Q: What does DFT (r2SCAN) give for Hf3TiFe8 in R3m, #160 (+0.75% biaxial strain parallel to (10-10)) (remark: doubtful)?
A: The electronic DOS in a window of about ±0.4 eV centered on the Fermi energy is 0.505 states/eV per atom, the spin polarization P close to the Fermi level is -4.77 %, the maximum site-projected spin moment is 2.527 Bohr magnetons, the E_strain is 1.559 meV/atom and the mean in-plane stress σ_∥ (positive = tensile) is 2.309 GPa.

Q: What does DFT (LDA) give for TaTi2Si3C6 in P3m1?
A: The electronic DOS in a window of about ±0.4 eV centered on the Fermi energy is 0.244 states/eV per atom.

Q: What does rev-vdW-DF2 give for 4Hb-TaSe2 (-1.2% biaxial strain parallel to (10-10))?
A: The electronic DOS in a window of about ±0.4 eV centered on the Fermi energy is 0.549 states/eV per atom, the E_strain is 2.124 meV/atom and the mean in-plane stress σ_∥ (positive = tensile) is -1.313 GPa.

Task: estimate the DFT (r2SCAN) result for CaFeNiSi2 in F222, #22.
Answer: electronic DOS in a window of about ±0.4 eV centered on the Fermi energy 0.501 states/eV per atom and total energy with respect to the I-4m2-ordered phase -1.258 meV/atom

Q: What does WC give for Nb7Pt in R-3m?
A: The electronic DOS in a window of about ±0.4 eV centered on the Fermi energy is 0.845 states/eV per atom.

Task: estimate the AM05 result for SnC9Si2 in P-4m2 (+3.6% uniaxial strain along [110]).
Answer: electronic DOS in a window of about ±0.4 eV centered on the Fermi energy 0.048 states/eV per atom

Task: estimate the MN15-L result for Si9C7 in P3m1, #156 (at 8 GPa).
Answer: electronic DOS in a window of about ±0.4 eV centered on the Fermi energy 0.153 states/eV per atom

Q: What does optPBE-vdW give for σ-Ta2Al in P42/mnm (-0.5% uniaxial strain along [100])?
A: The electronic DOS in a window of about ±0.4 eV centered on the Fermi energy is 0.638 states/eV per atom.